Ga4AlN5 (space group I-4m2), +1.5% biaxial strain in the (100) plane, other dimensions held; GGA-PBE; mean electron effective mass 0.16 m_e
Ba2SnTiO6 (space group Fm-3m, No. 225), -3% [110] uniaxial strain; GGA-PBE (remark: doubtful); mean electron effective mass 0.50 m_e